Simulation summary

hybrid DFT (HSE06) run on Al2BP3 [I-4m2], +4.5% shear strain between [110] and [001] finished: calculated smallest direct gap = 1.834 eV
HSE03+SOC run on Ti-W compound TiW₃ [P2/m, no. 10] finished: density of states within about 0.2 eV of the Fermi level = 0.695 states/eV per atom, mean Fermi velocity = 4.102 10⁵ m/s
HISS run on CaWO4 [I41/a] finished: lowest optical phonon at the zone centre (negative if imaginary) = 85.91 cm⁻¹
DFT (PBEsol) run on titanium niobium molybdenum nitride (TiNb₂Mo₂N₅) [P3m1, no. 156] finished: bulk modulus = 339 GPa